Calculated properties

Formula & Functional & Remark & Reaction energy (each species adsorbed separately) [eV] \\
\hline
BH3 + Br → BH2 + HBr reaction with all species adsorbed on Mo(110) & rev-vdW-DF2 & not checked against measurements & 2.36 \\